DFT results

We ran r2SCAN on interstitial F at the B20 CoSi(001)/Ru(0001) coincidence interface (most stable interstitial site, one solute atom per 0.96 nm², matched at 5:15 surface cells, rotated by 11.6°, Ru strained by 2.5% and -1.4%) (remark: not checked against measurements; an idealized interface, with no sites tried inside the Ru; r2SCAN probably overstates its magnetism; may not be fully relaxed; the host has moments that may be an artifact; the interface was relaxed in a higher electronic state) and found that its segregation energy relative to an interstitial site in bulk CoSi (negative = favourable) is -2.83 eV.